Simulation summary

According to r2SCAN+rVV10, RbBa2BiO [P4/mmm] has a hole mass (in the ab plane) of 0.28 m_e and a hole mass (along c) of 0.38 m_e.

According to DFT-r2SCAN, Cs2LiIn3F12 [R-3m] has an electron density of states mass of 0.60 m_e, an effective density of conduction states at 300 K of 1.2e+19 per cm³, a distance to the next conduction band of 2.87 eV, a hole mass of 20 m_e, a hole density of states mass of 21 m_e and an effective density of valence states at 300 K of 2.4e+21 per cm³.

According to DFT-r2SCAN, HfMnAs [P21/m] has a magnetisation of 0.19 T and a spin polarisation at Fermi level of -28 %.

According to DFT-r2SCAN, EuRu2GeAs [I4mm] has a mean interband ε2 from 800 to 2500 nm of 21.

According to r2SCAN+rVV10, the 99Ru Mössbauer spectrum of C12H13NO3RuSi [P-1] has an isomer shift against Ru metal (Ru) of -0.11 mm/s, a quadrupole coupling (Ru) of 1.36 mm/s, a field gradient Vzz (Ru) of 17.6 ×10²¹ V/m² and a field gradient's asymmetry (Ru) of 0.43.

According to DFT-r2SCAN, BaFeN3 [Cmcm] has a theoretical band gap of 0.43 eV.

At the DFT-r2SCAN level, ordered Sr1.5Ca3.5Pd2 [C2/m] shows a resistivity times mean free path along worst axis of 41.1 ×10⁻¹⁶ Ω m².

According to r2SCAN+rVV10 shifted to the HSE06 gap, CsRbTl2Br4 [P2/m] has a refractive index at 589 nm (perpendicular to the bc plane) of 1.90, a refractive index at 589 nm (along b) of 1.92 and a refractive index at 589 nm (along c) of 1.92.

At the DFT-HSE06 level, NH5VSe2O7 [P21/m] shows a theoretical band gap of 3.55 eV.

At the DFT-r2SCAN level, Zr3InS [C2/m] shows a plasma frequency of 3.09 eV, a rms Fermi velocity of 4.02 ×10⁵ m/s, a resistivity times mean free path of 21.6 ×10⁻¹⁶ Ω m², a lowest plasma frequency of 1.75 eV, a highest plasma frequency of 4.44 eV and a resistivity times mean free path along best axis of 10.3 ×10⁻¹⁶ Ω m².

At the DFT-r2SCAN level, Na2ZnGeS4 [I-4] shows a mean electron effective mass of 0.38 m_e.

At the DFT-r2SCAN level, ZrMn2SiC [Cmcm] shows a nearest neighbours (Mn–C) of 1.83 Å, a nearest neighbours (Mn–Si) of 2.33 Å and a nearest neighbours (Zr–C) of 2.48 Å.

At the r2SCAN+rVV10 level, C16H18ClNO2S [P-1] shows a quadrupole coupling size (S) of 30.4 MHz, a highest NQR line (S) of 15.4 MHz, a field gradient Vzz (Cl) of 33.8 ×10²¹ V/m², a field gradient's asymmetry (Cl) of 0.03, a quadrupole coupling size (Cl) of 66.9 MHz and a highest NQR line (Cl) of 33.4 MHz.

According to r2SCAN+rVV10, Ca3DyAs3 [Cc] has a formation energy of -1.52 eV/atom.

According to DFT-r2SCAN, AgZn4Ga3 [C2/m] has a formation energy of 0.08 eV/atom.

At the r2SCAN+U level, Ra2AmWO6 [Fm-3m] shows a sizes of spin moments (with spin-orbit coupling, Am) of 5.41 μB, a sizes of spin moments (with spin-orbit coupling, W) of 0.37 μB and a net spin moment (with spin-orbit coupling) of 6.80 μB per formula unit.

According to r2SCAN+rVV10, K2ScCrSe4 [P2/m] has an electrons per atom (filled shells, K 3p) of 6.0, a band centre from the valence band top (filled shells, K 3p) of -13.88 eV, an electrons per atom (filled shells, Sc 3d) of 1.6, an electrons per atom (filled shells, Cr 3d) of 4.7, a band centre from the valence band top (filled shells, Cr 3d) of -1.99 eV and an electrons per atom (filled shells, Se 4p) of 4.9.

According to DFT-r2SCAN, Ca2ZnPtO6 [P21/c] has a site moments (Pt) of 0.56 μB.

According to DFT-r2SCAN, CaGaSn [P3m1] has an electrons per atom (filled shells, Ga 4s) of 1.3, a band centre from the Fermi level (filled shells, Ga 4s) of -6.71 eV, an electrons per atom (filled shells, Ga 4p) of 2.5, a band centre from the Fermi level (filled shells, Ga 4p) of -2.95 eV, an electrons per atom (filled shells, Sn 5s) of 1.4 and a band centre from the Fermi level (filled shells, Sn 5s) of -7.85 eV.

According to DFT-r2SCAN, Zr6Al7 [R-3m] has a bulk modulus of 116 GPa.

At the DFT-r2SCAN level, NbVRh2 [P4/mmm] shows a states at the Fermi level per eV per atom of its element (Nb 4d) of 0.77, a states at the Fermi level per eV per atom of its element (V 3d) of 1.16 and a states at the Fermi level per eV per atom of its element (Rh 4d) of 0.36.

According to r2SCAN+U, FeMoSbO6 [P42nm] has a mean electron effective mass of 6.30 m_e.

At the DFT-r2SCAN level, Li3Er2ScSe6 [C2/m] shows an electron mass (along b) of 0.46 m_e, an electron mass (at 10° from a) of 0.50 m_e and an electron mass (at 10° from the normal to the ab plane) of 0.70 m_e.

At the DFT-r2SCAN level, the 121Sb Mössbauer spectrum of ScNbSb [Pnma] shows an isomer shift against InSb (Sb) of 2.26 mm/s, a quadrupole coupling (Sb) of -2.25 mm/s, a field gradient Vzz (Sb) of 5.14 ×10²¹ V/m² and a field gradient's asymmetry (Sb) of 0.58.